Computed values

magnesium oxide (space group No. 225), B-Sc pair (B_Mg–Sc_Mg), charge -1, spin 1/2, about Cs symmetry, nucleus: B with 1 O at 1.37 Å, 2 Mg at 2.33 Å and 1 Sc at 2.38 Å, part of the defect and with the most spin by r2SCAN on HSE06 geometries => quadrupole coupling eQVzz/h of ¹¹B 4.10 MHz, net spin on the atom (in its Voronoi cell) 0.578 electrons
amorphous SiO2 with 4.1 OH per nm², reaction O-H* + O-Al(NMe2)2* → (O)2Al(NMe2)* + HNMe2 (later ligand exchange; following O-H* + Al(NMe2)3 → O-Al(NMe2)2* + HNMe2; the grafted Al is bonded to one O and one OH of the surface), 1.45 nm² cell by HSE06-D3(BJ)//r2SCAN+rVV10 (remark: not checked against measurements; one patch of a glass that a learned potential made) => reaction energy (to the separated products, at the best site found) 0.59 eV
rhombohedral lanthanum aluminate (space group No. 167), Zn on the Al site (Zn_Al), ground-state structure at each charge state q by DD-r2SCAN (remark: not checked against measurements) => transition level above valence band (+1/0) 0.77 eV
an intermediate of the gas-phase ligand exchange RhCl3 + BBr3 → RhBrCl2 + BBr2Cl, singlet, with both the old and the new bonds by r2SCAN-D4//ωB97X-D3(BJ) (remark: not checked against measurements; a ground state's spin is unsure) => enthalpy at 298 K relative to the separated reactants -101.6 kJ/mol
amorphous In-Ga mixed oxide with a molar In-to-Ga ratio of 1:5, O atom (bonded to 3 Ga; 2.44 Å from the defect) at an O vacancy with one H 2.2 Å away (charge -1; as H on metal; the missing O was bonded to 3 Ga; the metals nearest to the vacant site are Ga at 1.5 Å, Ga at 1.6 Å, Ga at 2.2 Å, In at 3.2 Å and Ga at 3.4 Å) by r2SCAN (remark: not checked against measurements; a learned potential made the glass; metals trap two of the electrons, and in HSE06 such forms are almost never as stable as charge +1; without the cell's charged background, about 0.2 eV higher per unit of positive charge; with the core hole its sign may differ) => initial-state O 1s binding-energy shift (relative to its element's mean in the defect-free film) 0.16 eV, initial-state O 1s binding-energy shift (relative to the same atom without the defect) -0.10 eV
SnSSe-on-HfSe₂ bilayer with the SnSSe layer ordered Se-Sn-S upward, in the intermediate stacking midway between AbC AbC and AbC BcA, atomic planes listed from the bottom, A/B/C for anions, layers strained to share one in-plane unit cell by LDA (remark: not checked against measurements) => energy relative to AbC AbC stacking 26.71 meV per unit cell, interlayer spacing between the facing atomic planes 3.028 Å, electrostatic potential step (vacuum above minus below) -315.3 mV
AlN(0001) surface with three F atoms per four surface Al atoms, surface Al atom (bonded to F and 3 N; 1.7 Å below the adsorbate-free surface's top heavy atom) beside intact adsorbed BCl3, adsorbed at an areal density of 1.00/nm² by HSE06 ΔSCF on r2SCAN+rVV10 geometries (remark: its lab check passed, but had no case like this; the slab has an unscreened polarization field; the slab's own field lowers the top's lines by roughly 0.55 eV against the substrate's; its calibration, in a metal, may not carry over; a bond of the surface opens) => core-level Al 2p3/2 binding energy (from the vacuum level of the adsorbate-free surface, calibrated to one measured line) 79.73 eV
gas-phase formation of Ni(SiCl₃)Cl and SiCl₄ from NiCl₂ and Si₂Cl₆ by silylation by r2SCAN-D4//ωB97X-D3(BJ) (remark: not checked against measurements) => activation enthalpy at 298 K (from separated reactants, triplet path) 50.7 kJ/mol
BiSbTe₃ (space group No. 10), Y on the Sb site (Y_Sb), atomically ordered alloy, each species in equilibrium with its pure elemental phase by HSE06 (remark: an unsure finite-size correction; a hybrid suits this metal reservoir poorly; not checked against measurements) => formation energy with Fermi level in mid gap -3.76 eV, most stable charge with Fermi level in mid gap 0.00 e, formation energy with Fermi level at valence band top (charge 0) -3.76 eV
H loss from SiHCl₃* to give SiCl₃* and H* on the Si-terminated (112) facet of tetragonal-phase MoSi₂ already carrying 19.4 Mo adatoms per nm², surface cell area 1.24 nm² by harmonic transition-state theory on RPBE//rev-vdW-DF2 (remark: an adsorbed state may be short-lived; it may split as it lands; the path may rise further; only an estimate, as no saddle converged; may be too fast, as any rise to the separated fragments isn't counted; further bonds break past the saddle) => log10 of the forward rate constant in s⁻¹ (200 °C) 6.7, log10 of the forward rate constant in s⁻¹ (300 °C) 7.6, log10 of the forward rate constant in s⁻¹ (400 °C) 8.3
TaF₅ + NH₃ dissociation channel of the isolated TaF₅(NH₃) molecule by CCSD(T)//ωB97X-D3(BJ) (remark: not checked against measurements) => bond dissociation energy at 0 K 1.34 eV
the reaction SiH2I2* → SiH2I* + I* on Si-terminated tetragonal WSi2(112) precovered with 6.4 Br per nm², 1.24 nm² cell by rev-vdW-DF2 (remark: this method missed its lab check on clean surfaces' barriers; the surface itself rearranges; the layer has a lower arrangement that the search missed; the layer rearranges into a higher form than its reference, and a lower one may exist) => activation barrier from the adsorbed reactant 1.87 eV